Simulation summary

Compound	Case	Method	Remark	Result
InGaZnO4 (amorphous, low density, 5.53 g/cm³)	O atom (bonded to 1 In, 1 Ga and 1 Zn; 2.99 Å from the defect) at interstitial H (charge +1; as a hydroxyl; nearest metals In at 2.6 Å, Zn at 2.7 Å, In at 2.8 Å, Ga at 3.0 Å and In at 3.1 Å)	HSE06 on r2SCAN geometries	such values missed their lab check; a learned potential made the glass	quadrupole coupling C_Q of ¹⁷O 5.39 MHz
amorphous In-Ga-Zn oxide (In:Ga:Zn = 2:1:1)	O atom (bonded to 2 In and 1 Zn; 3.28 Å from the defect) at an O vacancy holding two H (charge +2; as one H on metal and a hydroxyl; the missing O was bonded to 1 In, 1 Ga and 2 Zn; nearest metals In at 1.8 Å, Zn at 2.0 Å, Zn at 2.2 Å, Ga at 2.4 Å and Zn at 3.6 Å)	r²SCAN	such values missed their lab check; a learned potential made the glass	quadrupole coupling C_Q of ¹⁷O 4.98 MHz; field-gradient asymmetry η 0.26
amorphous In-Zn-O with In:Zn = 5:1	O atom (bonded to 3 In and 1 Zn; 3.66 Å from the defect) at interstitial H (charge -1; as H on metal; nearest metals Zn at 1.6 Å, In at 1.9 Å, In at 2.9 Å, Zn at 3.1 Å and In at 3.5 Å)	HSE06 on r2SCAN geometries	such values missed their lab check; a learned potential made the glass; usually not the lowest form at this charge	quadrupole coupling C_Q of ¹⁷O 4.16 MHz
amorphous indium gallium zinc oxide with an atomic ratio of In:Ga:Zn = 4:1:1	O atom (bonded to 2 In and 1 Ga; 3.86 Å from the defect) at interstitial H (charge +1; as a hydroxyl; nearest metals In at 2.4 Å, In at 2.8 Å, In at 2.8 Å, In at 2.9 Å and Ga at 3.0 Å)	LAK on r2SCAN geometries	such values missed their lab check; a learned potential made the glass	quadrupole coupling C_Q of ¹⁷O 4.81 MHz
amorphous In-Ga-Zn oxide (In:Ga:Zn = 3:1:2)	O atom (bonded to 2 In and 2 Zn; 3.28 Å from the defect) at interstitial H (charge +1; as a hydroxyl; nearest metals In at 2.6 Å, In at 2.7 Å, In at 2.7 Å, Zn at 2.9 Å and Ga at 3.0 Å)	LAK on r2SCAN geometries	such values missed their lab check; a learned potential made the glass; the structure isn't a minimum in HSE06; the sign means little, as η is near 1	quadrupole coupling C_Q of ¹⁷O -1.48 MHz
amorphous indium gallium zinc oxide with an atomic ratio of In:Ga:Zn = 1:1:2	O atom (bonded to 1 Ga and 2 Zn at 1.81 to 2.05 Å), defect-free, quenched sample 3	LAK on r2SCAN geometries	such values missed their lab check; a learned potential made the glass	quadrupole coupling C_Q of ¹⁷O -3.18 MHz
amorphous In-Ga oxide (In:Ga = 3:1)	O atom (bonded to 3 In and 1 Ga at 1.90 to 2.32 Å), defect-free, quenched sample 3	LAK on r2SCAN geometries	such values missed their lab check; a learned potential made the glass	quadrupole coupling C_Q of ¹⁷O -2.06 MHz
amorphous indium gallium zinc oxide with an atomic ratio of In:Ga:Zn = 4:2:3	O atom (bonded to 1 In and 2 Zn at 1.90 to 1.98 Å), defect-free, quenched sample 2	HSE06 on r2SCAN geometries	such values missed their lab check; a learned potential made the glass	quadrupole coupling C_Q of ¹⁷O 5.23 MHz
amorphous indium gallium zinc oxide with an atomic ratio of In:Ga:Zn = 1:3:2	O atom (bonded to 1 In, 2 Ga and 1 Zn at 1.91 to 2.34 Å), defect-free, quenched sample 4	r²SCAN	such values missed their lab check; a learned potential made the glass; the sign means little, as η is near 1	quadrupole coupling C_Q of ¹⁷O -2.04 MHz; field-gradient asymmetry η 0.98
amorphous indium gallium zinc oxide with an atomic ratio of In:Ga:Zn = 10:1:1	O atom (bonded to 4 In; 2.94 Å from the defect) at an O vacancy (charge 0; the missing O was bonded to 4 In; nearest metals In at 1.9 Å, In at 2.1 Å, In at 2.3 Å, In at 2.3 Å and In at 3.4 Å)	r²SCAN	such values missed their lab check; a learned potential made the glass	quadrupole coupling C_Q of ¹⁷O 2.57 MHz; field-gradient asymmetry η 0.53
amorphous indium gallium zinc oxide with an atomic ratio of In:Ga:Zn = 2:1:2	O atom (bonded to 1 Ga and 3 Zn at 1.81 to 2.07 Å), defect-free, quenched sample 1	LAK on r2SCAN geometries	such values missed their lab check; a learned potential made the glass	quadrupole coupling C_Q of ¹⁷O 2.60 MHz